r2SCAN meta-GGA predicts that CuCoZr2 (P4/mmm, tetragonal) has a modulus of the cobalt nuclear quadrupole coupling e²Qq/h of 5.12 MHz, a maximum cobalt nuclear quadrupole resonance (NQR) frequency of 1.10 MHz, an electric field gradient V_zz at Cu of 0.24 ×10²¹ V/m², an asymmetry parameter of the electric field gradient at Cu of 0.00, a modulus of the copper nuclear quadrupole coupling e²Qq/h of 1.29 MHz and a maximum copper nuclear quadrupole resonance (NQR) frequency of 0.643 MHz.